Crystal	Symmetry	Case	Method	Remark	Result
wurtzite GaN	-	Mn incorporated on the Ga sublattice neighboring Be at an interstitial site, charge +2, spin 2, about Cs symmetry, nucleus: Ga with 4 N at 1.92 to 1.95 Å, 3.24 Å from the atom with the most spin, mean of 2 alike	PBEsol on HSE06 geometries	the sign means little, as η is near 1	CQ(⁶⁹Ga) 5.90 MHz
β-Ga2O3	C2/m	Al incorporated on the Ga sublattice neighboring Be incorporated on the Ga sublattice, charge +1, spin 1, on the Ga site with 4 O at a mean 1.84 Å and the Ga site with 6 O at a mean 2.00 Å, about C1 symmetry, nucleus: Ga with 6 O at 1.92 to 2.16 Å, 2.16 Å from the atom with the most spin	PBEsol on HSE06 geometries	-	CQ(⁶⁹Ga) 22.4 MHz; Voronoi spin population of the atom -0.006 electrons